DFT results

Task: estimate the DFT (PBE) result for a neutral missing F atom in F₃Rh (R3̄c) (32-atom cell, Rh-rich).
Answer: defect formation energy 1.7 eV

Task: estimate the DFT (r2SCAN) result for a neutral missing N atom (next to 2 Hf, 3 Ti and 1 Zr) in HfN₄Ti₂Zr (C2/m) (32-atom cell, from the pure elements) (remark: doubtful).
Answer: defect formation energy 3.3 eV

Task: estimate the DFT (PBEsol) result for a neutral missing K atom (7-fold site) in FK₂O₃P (Pnma) (28-atom cell, from the pure elements) (remark: doubtful).
Answer: defect formation energy 5.0 eV

Task: estimate the DFT (PBE) result for neutral antisite Ir on the Cu sublattice in Al₄CuIr (I422) (24-atom cell, from the pure elements).
Answer: defect formation energy -0.9 eV